Simulation summary

Compound, Space group, Functional, Number of 5s electrons per tellurium atom in filled states, Occupied Te 5s band centre relative to the VBM [eV], Number of 5p electrons per tellurium atom in filled states, Occupied Te 5p band centre relative to the VBM [eV]
K3Y2SbTe6, "C2/m, no. 12", r2SCAN+rVV10, 1.8, -10.14, 4.8, -1.58